Crystal  Space group  Theory  Result
CsBi₂CuS₄  Cmc2₁  r2SCAN+rVV10  density 5.96 g/cm³; energy above competing phases 3 meV/atom; cohesive energy 3.46 eV/atom
ZnIn2Se2S2  C2  optB86b-vdW  density 4.82 g/cm³; energy above competing phases 11 meV/atom